Simulation summary

[r²SCAN+rVV10] layered hexagonal (held flat) AlN with Zn on 8.33% of the cation sites and Si on 8.33% of the cation sites, clamped to the wurtzite phase's (0001) plane at -3% biaxial strain, one quasi-random Al40Zn4Si4N48 cell: V/N_cation = 18.92 Å3, axial ratio c/a = 1.606, average biaxial film stress σf (compressive negative) = -48.1 GPa
[r²SCAN+rVV10] Al-doped orthorhombic Pbcn HfO2 with 6.25% of cation sites doped and charge-compensating O vacancies on 1.56% of O sites, stress-free, one quasi-random Hf30Al2O63 cell: V/N_cation = 35.77 Å3
[r²SCAN+rVV10] Pca2₁ Hf0.5Zr0.5O2 with 6.25% Al on cation sites, compensated by vacancies on 1.56% of O sites, clamped to the polar phase's (001) plane at -2% biaxial strain, in its own lowest orientation, one quasi-random Hf15Zr15Al2O63 cell: V/N_cation = 33.20 Å3, average biaxial film stress σf (compressive negative) = -0.4 GPa
[r²SCAN+rVV10] B4-type AlN with 25% of its cation sites occupied by B, columnar dopant ordering along the c axis, stress-free, Al36B12N48 cell: V/N_cation = 18.28 Å3, axial ratio c/a = 1.597, mean u parameter = 0.3827